First-principles data

compound & space group & method & remark & maximum zone-center phonon frequency (no LO-TO splitting) [cm^-1] \\
\hline
TiPdSi2 & Pmc2_1, No. 26 & DFT-PBE & without LO-TO splitting & 411 \\
Hf2PS2Cl & Pm & SevenNet-l3i5+D3(BJ) (machine-learned potential) & without LO-TO splitting & 343 \\
WMoN2 & Pnnm, No. 58 & DFT-PBE & without LO-TO splitting & 599 \\
Pb4SnS3Te2 & I4mm, No. 107 & DFT-PBE & without LO-TO splitting & 203 \\
Co2Cu & C2/m, No. 12 & MACE-MPA-0 (machine-learned potential) & without LO-TO splitting & 251 \\
YSc2N3 & P-3m1, No. 164 & DFT-PBE & without LO-TO splitting & 602 \\
InGaS2 & R3m & PET-OMat-S+D3(BJ) (machine-learned potential) & without LO-TO splitting & 320 \\
Ti3Cr3S & Cm, No. 8 & PET-OMat-S (machine-learned potential) & without LO-TO splitting & 440 \\
InSbSeTe2 & R3m & PET-MAD-S 1.6+D3(BJ) (machine-learned potential) & without LO-TO splitting & 188 \\
Ta2NbSi6 & C222 & DFT-PBE & without LO-TO splitting & 397 \\
Fe2CoNi & Pmma, No. 51 & MACE-MPA-0 (machine-learned potential) & without LO-TO splitting & 229 \\
NiAgIn4 & I422, No. 97 & DFT-PBE & without LO-TO splitting & 181 \\
ScVSi4 & F222 & DFT-PBEsol & without LO-TO splitting & 470 \\
GaAlPSb & R3m, No. 160 & PET-OMat-S (machine-learned potential) & without LO-TO splitting & 408 \\
InGaSeTe & P3m1 & PET-OMAD-S+D3(BJ) (machine-learned potential) & without LO-TO splitting & 258 \\
RuNiAl2 & P4/mmm & MACE-MPA-0 (machine-learned potential) & without LO-TO splitting & 375 \\